S-doped Σ9 (114)[1-10] symmetric tilt grain boundary of fcc Cu (areal solute density 1/1.08 nm⁻²) was studied in r2SCAN meta-GGA (remark: not checked against measurements), where its FS segregation energy with the solute staying at the site exposed by cleavage, substitutional site in bulk Cu as zero (negative = bound) equals -1.89 eV.
Cl at the coincidence interface of Cu(111) with Ti-terminated TiN(111) (one solute atom per 0.66 nm², matched at 4:3 surface cells, rotated by 30°, TiN strained by -2.4% and -2.4%) was studied in r2SCAN meta-GGA (remark: not checked against measurements; an idealized interface, with no sites tried inside the TiN; the conductor would break within itself first), where its surface segregation energy, substitutional solute in bulk Cu to the TiN fracture surface, negative if bound equals -5.48 eV.
Within r2SCAN meta-GGA, S at the Cu(111)/Ta-terminated rock-salt TaN(111) coincidence interface (0.72 nm² of interface per solute atom, surface cell ratio 13:9, relative rotation 13.9°, residual TaN strain -2.3% / -2.3%) (remark: not checked against measurements; an idealized interface, with no sites tried inside the TaN; the partner has distorted; the conductor would break within itself first) is found to have a ΔE_seg^s, bulk Cu substitutional site → Cu fracture surface (negative if segregation is favored) of -2.21 eV.
Si segregated to the coincidence interface between Cu(111) and Ru(0001) (one impurity atom per 0.72 nm², near-coincidence match of 13:12 surface cells, in-plane rotation 16.1°, misfit accommodated by straining the ruthenium -2.7% and -2.7%) was studied in r2SCAN meta-GGA (remark: not checked against measurements; an idealized interface, with no sites tried inside the Ru; the conductor would break within itself first), where its ΔE_seg^s, bulk Cu substitutional site → Cu fracture surface (negative if segregation is favored) equals -0.44 eV.
Within r2SCAN meta-GGA, interfacial Ru at coincident Cu(111)/w-AlN(000-1) (N-terminated) (0.72 nm² of interface per solute atom, surface cell ratio 13:9, relative rotation 13.9°, residual AlN strain -2.2% / -2.2%) (remark: not checked against measurements; an idealized interface, with no sites tried inside the AlN; the fracture surfaces are metastable; a lower, rearranged form isn't counted; the conductor would break within itself first) is found to have a ΔE_seg^s, bulk Cu substitutional site → Cu fracture surface (negative if segregation is favored) of 0.03 eV.
Within r2SCAN meta-GGA, S at the Cu/β-Si₃N₄ coincidence phase boundary, (111) plane of Cu against (0001) plane of β-Si₃N₄ (0.50 nm² of interface per solute atom, surface cell ratio 9:1, relative rotation 0°, residual Si₃N₄ strain -0.3% / -0.3%) (remark: not checked against measurements; an idealized interface, with no sites tried inside the Si3N4; the conductor would break within itself first; the fracture surfaces are metastable) is found to have a ΔE_seg^s, bulk Cu substitutional site → Cu fracture surface (negative if segregation is favored) of -2.69 eV.